the gas-phase dissociation SnMe3(OSiH3) → SnMe3 + SiH3O was studied in B2GP-PLYP-D3(BJ)//ωB97X-D3(BJ) (remark: not checked against measurements), where its D_0 equals 4.47 eV.
the gas-phase dissociation SiH(NMe2)2 → Si(NMe2)2 + H was studied in r2SCAN-D4//ωB97X-D3(BJ) (remark: not checked against measurements), where its D_0 equals 2.05 eV.